Calculated properties

When the band of the O-H stretch of OH bonded to two Hf (3 modes per cell) at the reacting site before the step O-H* + MoO2Cl2 → O-MoO2Cl* + HCl on hydroxylated monoclinic HfO2(001) (bridging OH density 7.6 nm⁻²) (1.1 nm² per periodic cell) is calculated with r2SCAN+rVV10 (remark: not checked against measurements), the infrared intensity per cell for polarization perpendicular to the surface is 32 km/mol.

We ran r2SCAN on HSE06 geometries on the Hg(Si) defect in zinc-blende SiGe in F-43m (an ordered alloy, charge 0, spin 1, about C3v symmetry, nucleus: Si with 4 Ge at 2.39 to 2.41 Å, 2.39 Å from the atom with the most spin, mean of 6 alike) (remark: the ground state is unsure; the isotropic part lacks core polarization) and found that its ²⁹Si isotropic hf coupling (Axx + Ayy + Azz)/3 is -3.83 MHz and its anisotropic HF interaction constant b for ²⁹Si (defined by A∥ = a + 2b) is -1.84 MHz.

We ran HSE06 on the Ga(Zr)–F(i) pair in monoclinic zirconia in P2_1/c (charge -1, spin 1/2, about C1 symmetry, nucleus: O with 3 Zr at 2.05 to 2.11 Å, 4.59 Å from the atom with the most spin) (remark: this charge is never the stable one) and found that its smallest-magnitude principal value of the ¹⁷O hyperfine tensor is -1.25 MHz, its intermediate-magnitude principal value of the ¹⁷O hyperfine tensor is -1.44 MHz, its principal component of A(¹⁷O) with the largest absolute value is -10.0 MHz and its core-polarization contribution to the ¹⁷O isotropic hyperfine coupling constant is 2.33 MHz.

When Hf0.5Zr0.5O2 (polar orthorhombic Pca2₁) doped with Pr on 12.5% of the cation sublattice and charge-balanced by vacancies on 3.12% of O sites (zero pressure, one Hf14Zr14Pr4O62 SQS) is calculated with r2SCAN (remark: not checked against measurements), the Hill bulk modulus, BH is 190 GPa and the isotropic aggregate shear modulus, (GV + GR)/2 is 85 GPa.